{"compound": "TaSiSb", "space_group": "P4/nmm", "method": "a learned potential, on slabs that it relaxed and DFT didn't", "mean surface energy γ of the equilibrium morphology (slabs relaxed by ML force field, not by DFT) [J m⁻²]": 1.66, "area fraction of the dominant facet family in the Wulff shape (MLIP-relaxed slabs, no DFT relaxation) [%]": 27, "flatness of the Wulff polyhedron based on surface slabs relaxed only with a machine-learned force field": 1.51, "equilibrium morphology elongation (slabs optimised with an ML potential, not with DFT)": 1, "Wulff shape sphericity (MLIP-relaxed slabs, no DFT relaxation)": 0.93}
{"compound": "Hf12CsSb6P6Te3", "space_group": "P31m, #157", "method": "a learned potential, on slabs that it relaxed and DFT didn't", "mean surface energy γ of the equilibrium morphology (slabs relaxed by ML force field, not by DFT) [J m⁻²]": 0.49, "area fraction of the dominant facet family in the Wulff shape (MLIP-relaxed slabs, no DFT relaxation) [%]": 67, "flatness of the Wulff polyhedron based on surface slabs relaxed only with a machine-learned force field": 4, "equilibrium morphology elongation (slabs optimised with an ML potential, not with DFT)": 1, "Wulff shape sphericity (MLIP-relaxed slabs, no DFT relaxation)": 0.67}